Simulation summary

Within r²SCAN, Co₅PdPt₆ (Cmmm) is found to have a magnitude of the Co spin magnetic moment with spin-orbit coupling of 2.23 μB, a magnitude of the Pd spin magnetic moment with spin-orbit coupling of 0.29 μB, a magnitude of the Pt spin magnetic moment with spin-orbit coupling of 0.37 μB and a net μ_spin (SOC) of 13.02 μB per formula unit.
Within r²SCAN, ScAgGa (C2/m) is found to have a reflectivity at 450 nm of 40 %, a reflectivity at 550 nm of 46 %, a reflectivity at 633 nm of 51 % and a reflectivity at 650 nm of 52 %.
Na₂TmSbTe₄ (P2/m) was studied in r2SCAN+rVV10 (remark: 4f levels left out), where its distance to the convex hull equals 4 meV/atom, its calculated density equals 5.72 g/cm^3 and its formation energy with SOC equals -1.020 eV/atom.
Y12InGa6 (Im-3) was studied in r²SCAN, where its 4s-projected electron count per Ga site in the occupied bands equals 1.1, its normalized first moment of the occupied Ga 4s projected density of states about EF equals -6.28 eV, its 4p-projected electron count per Ga site in the occupied bands equals 2.5 and its normalized first moment of the occupied Ga 4p projected density of states about EF equals -1.75 eV.
Ni2Zn11 (I-43m) was studied in r²SCAN, where its real part of the dielectric function at 633 nm equals -8.4 and its imaginary relative permittivity (2nk) at 633 nm equals 43.
TlDySiS₄ (P2₁/m) was studied in r2SCAN+rVV10, where its mean Tl Bader volume equals 30.1 Å^3, its mean Dy Bader volume equals 15.8 Å^3, its mean Si Bader volume equals 5.3 Å^3 and its mean S Bader volume equals 29.0 Å^3.
TiMnGa5 (P4/mmm) was studied in r²SCAN, where its ΔHf equals -0.24 eV/atom.
Ba₂TiS₄ (I4/mmm) was studied in r2SCAN+rVV10 shifted to the HSE06 gap, where its refractive index in the long-wavelength limit equals 3.00, its electronic contribution to the dielectric constant equals 9.01, its refractive index at 589 nm equals 3.63, its double refraction at long wavelengths equals 0.389, its Δn(589 nm) equals 0.352 and its direct absorption onset at α = 1 μm⁻¹ equals 0.86 eV.
Mg₃Rh₂Si (Fd-3m) was studied in r²SCAN, where its modulus of rigidity (G) equals 58.2 GPa, its elastic modulus equals 149 GPa, its lateral contraction ratio ν equals 0.28, its calculated density equals 5.28 g/cm^3, its modulus of hydrostatic compression equals 113 GPa and its universal anisotropy index A^U equals 0.00.
Within r²SCAN, Sc4AuGa3 (P4/mmm) is found to have an intraband plasma frequency of 3.18 eV, a √⟨v_F²⟩ of 3.77 ×10⁵ m/s, a bulk resistivity × electron mean free path of 19.9 ×10⁻¹⁶ Ω m², an ωp,min of 2.04 eV, a ħω_p (max) of 3.62 eV and a ρ × λ (best axis) of 15.8 ×10⁻¹⁶ Ω m².
BaTiS₃ (Pnma) was studied in r²SCAN, where its minimum Ti–S interatomic distance equals 2.42 angstrom and its minimum Ba–S interatomic distance equals 3.15 angstrom.
Within r²SCAN, ErNiP (P63/mmc) is found to have a 5d-projected electron count per Er site in the occupied bands of 2.2, a 3d-projected electron count per Ni site in the occupied bands of 8.9, a normalized first moment of the occupied Ni 3d projected density of states about EF of -2.13 eV, a 3p-projected electron count per P site in the occupied bands of 3.9 and a normalized first moment of the occupied P 3p projected density of states about EF of -4.05 eV.
Within r²SCAN, Y₄InGa₁₂ (Im-3m) is found to have a single-crystal elastic constant C11 of 90.3 GPa, a single-crystal elastic constant C12 of 64.3 GPa and a single-crystal elastic constant C44 of 33.7 GPa.
Within r2SCAN+rVV10, YNpCl₆ (C2) is found to have a μ0M of 0.19 T.
Within r2SCAN+rVV10, Rb₄AuI₂Br (P2/m) is found to have a computed band gap of 3.66 eV.
Within r²SCAN, Y7Pd2Se2 (Imm2) is found to have a single-crystal elastic constant C44 of 23.4 GPa, a single-crystal elastic constant C55 of 38.0 GPa and a single-crystal elastic constant C66 of 40.8 GPa.